At the DFT (r2SCAN) level, MgSn4 (I4/mmm) shows a Sn 5s partial density of states at the Fermi level per eV per Sn atom of 0.040 and a Sn 5p partial density of states at the Fermi level per eV per Sn atom of 0.21.
At the DFT (r2SCAN) level, intermetallic SrHgAl (Imm2, No. 44) shows a Sr 4d partial density of states at the Fermi level per eV per Sr atom of 0.55, a Hg 5d partial density of states at the Fermi level per eV per Hg atom of 0.015 and an Al 3p partial density of states at the Fermi level per eV per Al atom of 0.32.
According to DFT (r2SCAN), intermetallic VFe2Ni6 (C2/m, No. 12) has a V 3d partial density of states at the Fermi level per eV per V atom of 1.09, a Fe 3d partial density of states at the Fermi level per eV per Fe atom of 0.51 and a Ni 3d partial density of states at the Fermi level per eV per Ni atom of 0.62.
At the DFT (r2SCAN) level, intermetallic Sr2Pt3Al5 (Cmc2_1, No. 36) shows a Sr 4d partial density of states at the Fermi level per eV per Sr atom of 0.49, a Pt 5d partial density of states at the Fermi level per eV per Pt atom of 0.21 and an Al 3p partial density of states at the Fermi level per eV per Al atom of 0.47.
At the DFT (r2SCAN) level, intermetallic LaNi2Al10 (Cmcm, No. 63) shows a La 5d partial density of states at the Fermi level per eV per La atom of 0.76, a La 4f partial density of states at the Fermi level per eV per La atom of 0.22, a Ni 3d partial density of states at the Fermi level per eV per Ni atom of 0.54 and an Al 3p partial density of states at the Fermi level per eV per Al atom of 0.25.
At the DFT (r2SCAN) level, intermetallic ScTi5Co6 (Immm, No. 71) shows a Sc 3d partial density of states at the Fermi level per eV per Sc atom of 0.38, a Ti 3d partial density of states at the Fermi level per eV per Ti atom of 0.66 and a Co 3d partial density of states at the Fermi level per eV per Co atom of 0.18.
According to DFT (r2SCAN), Ba4RhAg (C2/c) has a Ba 5d partial density of states at the Fermi level per eV per Ba atom of 0.31, a Rh 4d partial density of states at the Fermi level per eV per Rh atom of 0.073 and an Ag 4d partial density of states at the Fermi level per eV per Ag atom of 0.008.
According to DFT (r2SCAN), intermetallic VZn13 (C2/m, No. 12) has a V 3d partial density of states at the Fermi level per eV per V atom of 1.25 and a Zn 3d partial density of states at the Fermi level per eV per Zn atom of 0.007.
At the DFT (r2SCAN) level, the lanthanum iridium silicide La4IrSi (P2_1/m, No. 11) shows a La 5d partial density of states at the Fermi level per eV per La atom of 0.98, a La 4f partial density of states at the Fermi level per eV per La atom of 0.10, an Ir 5d partial density of states at the Fermi level per eV per Ir atom of 0.23 and a Si 3p partial density of states at the Fermi level per eV per Si atom of 0.30.
According to DFT (r2SCAN), Co3CuN (Pm-3m) has a Co 3d partial density of states at the Fermi level per eV per Co atom of 0.47, a Cu 3d partial density of states at the Fermi level per eV per Cu atom of 0.067 and a N 2p partial density of states at the Fermi level per eV per N atom of 0.079.
According to DFT (r2SCAN), intermetallic Pd5Pt4Ag (P4/mmm, No. 123) has a Pd 4d partial density of states at the Fermi level per eV per Pd atom of 1.27, a Pt 5d partial density of states at the Fermi level per eV per Pt atom of 1.54 and an Ag 4d partial density of states at the Fermi level per eV per Ag atom of 0.088.
At the DFT (r2SCAN) level, intermetallic Mn2CuGa4 (I4/mmm, No. 139) shows a Mn 3d partial density of states at the Fermi level per eV per Mn atom of 0.51, a Cu 3d partial density of states at the Fermi level per eV per Cu atom of 0.067, a Ga 4s partial density of states at the Fermi level per eV per Ga atom of 0.050 and a Ga 4p partial density of states at the Fermi level per eV per Ga atom of 0.21.